Simulation summary

1. amorphous Ga-Zn mixed oxide with a molar Ga-to-Zn ratio of 5:1, O atom (bonded to 3 Ga; 3.59 Å from the defect) at an O vacancy holding one H (charge +1; as H on metal; the missing O was bonded to 3 Ga; nearest metals Ga at 1.8 Å, Ga at 2.0 Å, Ga at 2.0 Å, Zn at 3.2 Å and Ga at 3.4 Å): DFT-r2SCAN (remark: such values missed their lab check; a learned potential made the glass; includes a lasting rearrangement of the glass) ¹⁷O quadrupolar coupling constant C_Q -3.86 MHz, electric-field-gradient (EFG) asymmetry η 0.41
2. amorphous In-Ga-Zn-O (In:Ga:Zn = 3:1:2), O atom (bonded to 3 In and 1 Zn; 2.65 Å from the defect) at an O vacancy (charge 0; the missing O was bonded to 2 In and 2 Zn; nearest metals Zn at 1.7 Å, In at 2.0 Å, Zn at 2.3 Å, In at 2.5 Å and In at 3.2 Å): LAK on r2SCAN geometries (remark: such values missed their lab check; a learned potential made the glass; it may ionize in a larger cell) ¹⁷O quadrupolar coupling constant C_Q -2.35 MHz
3. amorphous Ga-Zn oxide (Ga:Zn = 2:1), O atom (bonded to 2 Ga and 1 Zn; 3.10 Å from the defect) at an O vacancy holding two H (charge +2; as one H on metal and a hydroxyl; the missing O was bonded to 3 Ga; nearest metals Ga at 1.6 Å, Ga at 2.0 Å, Ga at 2.7 Å, Ga at 3.4 Å and Ga at 3.4 Å): HSE06 on r2SCAN geometries (remark: such values missed their lab check; a learned potential made the glass; includes a lasting rearrangement of the glass) ¹⁷O quadrupolar coupling constant C_Q 5.87 MHz
4. low-density a-InGaZnO4 (ρ = 5.53 g/cm³), O atom (bonded to 2 Ga and 1 Zn; 3.87 Å from the defect) at an O vacancy (charge 0; the missing O was bonded to 1 In, 1 Ga and 1 Zn; nearest metals Zn at 2.2 Å, In at 2.2 Å, Ga at 2.6 Å, Zn at 3.2 Å and Zn at 3.3 Å): DFT-r2SCAN (remark: such values missed their lab check; a learned potential made the glass; it may ionize in a larger cell) ¹⁷O quadrupolar coupling constant C_Q 5.22 MHz, electric-field-gradient (EFG) asymmetry η 0.69
5. amorphous In-Ga-Zn-O (In:Ga:Zn = 2:1:1), O atom (bonded to 2 In, 1 Ga and 1 Zn; 3.17 Å from the defect) at an O vacancy (charge 0; the missing O was bonded to 3 In and 1 Ga; nearest metals In at 1.5 Å, In at 1.9 Å, Ga at 2.4 Å, In at 2.8 Å and Zn at 3.2 Å): DFT-r2SCAN (remark: such values missed their lab check; a learned potential made the glass; includes a lasting rearrangement of the glass) ¹⁷O quadrupolar coupling constant C_Q 3.65 MHz, electric-field-gradient (EFG) asymmetry η 0.77
6. amorphous In-Zn mixed oxide with a molar In-to-Zn ratio of 1:3, O atom (bonded to 2 In and 1 Zn; to 2 In and 2 Zn without the defect; 2.53 Å from the defect) at an O vacancy (charge +2; the missing O was bonded to 2 In and 2 Zn; nearest metals In at 2.2 Å, Zn at 2.5 Å, Zn at 2.5 Å, In at 2.7 Å and In at 3.2 Å): LAK on r2SCAN geometries (remark: such values missed their lab check; a learned potential made the glass) ¹⁷O quadrupolar coupling constant C_Q 4.51 MHz
7. amorphous Ga-Zn oxide (Ga:Zn = 1:5), O atom (bonded to 4 Zn; 3.89 Å from the defect) at an O vacancy (charge 0; the missing O was bonded to 4 Zn; nearest metals Zn at 1.5 Å, Zn at 1.6 Å, Zn at 2.3 Å, Zn at 2.4 Å and Zn at 3.6 Å): DFT-r2SCAN (remark: such values missed their lab check; a learned potential made the glass) ¹⁷O quadrupolar coupling constant C_Q 1.95 MHz, electric-field-gradient (EFG) asymmetry η 0.88
8. amorphous In-Ga-Zn-O (In:Ga:Zn = 1:2:1), O atom (bonded to 2 Ga and 1 Zn; to 2 Ga and 2 Zn without the defect; 3.55 Å from the defect) at an O vacancy holding one H (charge -1; as H on metal; the missing O was bonded to 1 In, 2 Ga and 1 Zn; nearest metals Ga at 1.6 Å, In at 1.8 Å, Ga at 2.1 Å, Zn at 2.6 Å and Zn at 3.6 Å): DFT-r2SCAN (remark: such values missed their lab check; a learned potential made the glass; metals trap two of the electrons, and in HSE06 such forms are almost never as stable as charge +1) ¹⁷O quadrupolar coupling constant C_Q 3.57 MHz, electric-field-gradient (EFG) asymmetry η 0.55